reaction Pt(MeCp)(CH3)3(g) + 26 O3(g) → Pt(s) + 9 CO2(g) + 26 O2(g) + 8 H2O(g)
functional: ωB97M-V with measured sublimation enthalpies
remark: this method missed its lab check
reaction enthalpy at 298 K: -107.04 eV

reaction 3 Al(N(CH3)2)3(g) + 2 NiCp(NO)(g) + 9/2 H2(g) → Ni2Al3(s) + 2 CpH(g) + 3 HN(CH3)2(g) + 6 CH3NCH2(g) + 2 NH3(g) + 2 H2O(g)
functional: ωB97M-V with measured sublimation enthalpies and rev-vdW-DF2's formation energy of the solid
remark: this method missed its lab check
reaction enthalpy at 298 K: -2.75 eV

reaction WH2Cp2(g) + 10 HCOOH(g) → W(s) + 20 CO(g) + 16 H2(g)
functional: ωB97M-V with measured sublimation enthalpies
remark: this method missed its lab check
reaction enthalpy at 298 K: 14.26 eV

the reaction RhF6(g) + 3 H2O(g) → Rh(s) + 3/2 O2(g) + 6 HF(g)
functional: CCSD(T) with measured sublimation enthalpies
reaction enthalpy at 298 K: -3.17 eV

reaction Mo(PhMe)2(g) + 3 H2(g) → Mo(s) + PhMe(g) + 7/2 C2H4(g)
functional: CCSD(T) with measured sublimation enthalpies
reaction enthalpy at 298 K: -0.18 eV

reaction Al(CH3CH(CH2)CH3)3(g) + Ru(dmbd)(CO)3(g) → RuAl(s) + dmbd(g) + 3 CH3C(CH2)CH3(g) + 3 CO(g) + 3/2 H2(g), dmbd: 2,3-dimethylbutadiene
functional: ωB97M-V with measured sublimation enthalpies and rev-vdW-DF2's formation energy of the solid
remark: this method missed its lab check
reaction enthalpy at 298 K: 2.21 eV

reaction 1/2 [ScCl3]2(g) + 4 SiH4(g) → ScSi(s) + 3 SiH3Cl(g) + 7/2 H2(g)
functional: ωB97M-V with measured sublimation enthalpies and rev-vdW-DF2's formation energy of the solid
remark: this method missed its lab check
reaction enthalpy at 298 K: 0.92 eV

reaction Ru(hfac)2(CO)2(g) + 12 O3(g) + 5 H2(g) → Ru(s) + 6 CO2(g) + 6 CO(g) + 12 O2(g) + 12 HF(g), hfac: hexafluoroacetylacetonate
functional: ωB97M-V with measured sublimation enthalpies
remark: this method missed its lab check
reaction enthalpy at 298 K: -50.14 eV

reaction 5 MoH2Cp2(g) + 3/2 Si2H6(g) → Mo5Si3(s) + 10 CpH(g) + 9/2 H2(g)
functional: ωB97M(2) with measured sublimation enthalpies and rev-vdW-DF2's formation energy of the solid
remark: the same calculation in ωB97M-V missed its lab check
reaction enthalpy at 298 K: -2.53 eV

net deposition reaction MoBr4(g) + 10/3 SiH3N(CH3)2(g) = MoSi2(s) + 4/3 SiHBr3(g) + 10/3 CH3NCH2(g) + 6 H2(g)
functional: ωB97M(2) with measured sublimation enthalpies and rev-vdW-DF2's formation energy of the solid
remark: the same calculation in ωB97M-V missed its lab check
reaction enthalpy at 298 K: 0.03 eV

the reaction 5 Ti(C6H6)2(g) + 6 SiH3Cl(g) → Ti5Si3(s) + 10 C6H6(g) + 3 SiH2Cl2(g) + 6 H2(g)
functional: CCSD(T) with measured sublimation enthalpies and rev-vdW-DF2's formation energy of the solid
reaction enthalpy at 298 K: -6.26 eV

reaction of gaseous Ta(CH3O)5 with 9/2 Al(CH3)3(g) to give solid Al3Ta, 3/2 Al(CH3O)(CH3)2(g), 7/2 CO(g) and 21/2 CH4(g)
functional: ωB97M-V with measured sublimation enthalpies and rev-vdW-DF2's formation energy of the solid
remark: this method missed its lab check
reaction enthalpy at 298 K: -1.22 eV

deposition reaction TiF4 + 3 Si2H6 → TiSi2 + SiF4 + 3 H2 + 3 SiH4 (solid TiSi2, all other species gaseous)
functional: ωB97M(2) with measured sublimation enthalpies and rev-vdW-DF2's formation energy of the solid
remark: the same calculation in ωB97M-V missed its lab check
reaction enthalpy at 298 K: -2.89 eV

the reaction Cu(P(CH3)3)Cp(g) + [Al(CH3)2Cl]2(g) → Cu(s) + AlCp(g) + Al(CH3)Cl2(g) + P(CH3)3(g) + 3 CH3(g)
functional: CCSD(T) with measured sublimation enthalpies
reaction enthalpy at 298 K: 7.55 eV

the reaction NbH3Cp2(g) + 2 SiH3N(CH3)2(g) → NbSi2(s) + 2 CpH(g) + 2 CH3NCH2(g) + 9/2 H2(g)
functional: ωB97M-V with measured sublimation enthalpies and rev-vdW-DF2's formation energy of the solid
remark: this method missed its lab check
reaction enthalpy at 298 K: 1.67 eV

reaction Ti(C6H6)2(g) + 9 AlH(CH3)2(g) → Al3Ti(cr) + 6 Al(CH3)3(g) + 2 C6H6(g) + 9/2 H2(g)
functional: ωB97M(2) with measured sublimation enthalpies and rev-vdW-DF2's formation energy of the solid
remark: the same calculation in ωB97M-V missed its lab check
reaction enthalpy at 298 K: -5.32 eV